Computed values

Ti6P2N (C2/m) was studied in r2SCAN, where its single-crystal elastic constant C11 equals 258 GPa, its single-crystal elastic constant C12 equals 121 GPa, its single-crystal elastic constant C13 equals 104 GPa, its single-crystal elastic constant C22 equals 275 GPa, its single-crystal elastic constant C23 equals 129 GPa and its single-crystal elastic constant C33 equals 300 GPa. Within r2SCAN, CaScO(AsO4) (C2/c, monoclinic) (remark: elastically unstable) is found to have a single-crystal elastic constant C11 of 143 GPa, a single-crystal elastic constant C12 of 59.0 GPa, a single-crystal elastic constant C13 of 46.3 GPa, a single-crystal elastic constant C22 of 235 GPa, a single-crystal elastic constant C23 of 73.0 GPa and a single-crystal elastic constant C33 of 169 GPa. Within r²SCAN+rVV10, La5Sn2NTe (P4/mmm, tetragonal) is found to have a single-crystal elastic constant C11 of 109 GPa, a single-crystal elastic constant C12 of 30.8 GPa, a single-crystal elastic constant C13 of 44.6 GPa, a single-crystal elastic constant C33 of 97.2 GPa, a single-crystal elastic constant C44 of 17.2 GPa and a single-crystal elastic constant C66 of 40.7 GPa. RbMnO2 (P-1, triclinic) was studied in r²SCAN+U, where its single-crystal elastic constant C24 equals -4.7 GPa, its single-crystal elastic constant C25 equals -1.2 GPa, its single-crystal elastic constant C26 equals -9.3 GPa, its single-crystal elastic constant C34 equals 30.7 GPa, its single-crystal elastic constant C35 equals 5.6 GPa and its single-crystal elastic constant C36 equals -2.6 GPa. GdSI (Pmmn) was studied in r²SCAN+rVV10, where its single-crystal elastic constant C11 equals 60.8 GPa, its single-crystal elastic constant C12 equals 18.4 GPa, its single-crystal elastic constant C13 equals 9.1 GPa, its single-crystal elastic constant C22 equals 85.6 GPa, its single-crystal elastic constant C23 equals 13.7 GPa and its single-crystal elastic constant C33 equals 15.2 GPa. B-type Tm2Si2O7 was studied in r2SCAN, where its single-crystal elastic constant C24 equals -6.4 GPa, its single-crystal elastic constant C25 equals 9.4 GPa, its single-crystal elastic constant C26 equals 4.3 GPa, its single-crystal elastic constant C34 equals -12.5 GPa, its single-crystal elastic constant C35 equals 16.3 GPa and its single-crystal elastic constant C36 equals 2.8 GPa. Ag2CuPO4 (P1, triclinic) was studied in r2SCAN, where its single-crystal elastic constant C45 equals 11.6 GPa, its single-crystal elastic constant C46 equals -4.2 GPa and its single-crystal elastic constant C56 equals -4.6 GPa. Within r2SCAN, AgPd2O3 (P-3m1, trigonal) is found to have a single-crystal elastic constant C11 of 184 GPa, a single-crystal elastic constant C12 of 74.9 GPa, a single-crystal elastic constant C13 of 59.3 GPa, a single-crystal elastic constant C33 of 109 GPa, a single-crystal elastic constant C44 of 14.6 GPa and a single-crystal elastic constant C14 of 5.1 GPa. Within r2SCAN, Zr2PdH2 (I4/mmm, tetragonal) is found to have a single-crystal elastic constant C11 of 156 GPa, a single-crystal elastic constant C12 of 117 GPa, a single-crystal elastic constant C13 of 135 GPa, a single-crystal elastic constant C33 of 198 GPa, a single-crystal elastic constant C44 of 54.4 GPa and a single-crystal elastic constant C66 of 16.0 GPa. Within r²SCAN+U, V2O(BO3) (P21/c) is found to have a single-crystal elastic constant C44 of 103 GPa, a single-crystal elastic constant C55 of 43.4 GPa, a single-crystal elastic constant C66 of 45.8 GPa, a single-crystal elastic constant C15 of -0.1 GPa, a single-crystal elastic constant C25 of -3.1 GPa and a single-crystal elastic constant C35 of 4.8 GPa. Au2Bi3 (P63/mmc, hexagonal) was studied in r²SCAN+rVV10, where its single-crystal elastic constant C11 equals 91.0 GPa, its single-crystal elastic constant C12 equals 80.8 GPa, its single-crystal elastic constant C13 equals 70.2 GPa, its single-crystal elastic constant C33 equals 101 GPa and its single-crystal elastic constant C44 equals 12.7 GPa. Within r2SCAN, Zn3(BO3)2 (C2/c, monoclinic) is found to have a single-crystal elastic constant C46 of 5.5 GPa.